Calculated properties

r²SCAN0 gives orthorhombic HfGeTi₂O₈ in Pmm2 (+2.25% shear strain between [010] and [001]) a calculated E_gap of 4.97 eV.

GGA-PBEsol gives tetragonal CoNiAl₂ in P4/mmm (+2% biaxial strain in the (001) plane) a calculated E_gap of 0.00 eV.